DFT results

TiSeTe (space group P-3m1) | r2SCAN+rVV10 | DOS within ~0.2 eV of E$_F$: 0.406 states/eV per atom
WOF$_3$ (space group #63), +0.8% biaxial strain in the (100) plane | LAK | DOS within ~0.2 eV of E$_F$: 0.729 states/eV per atom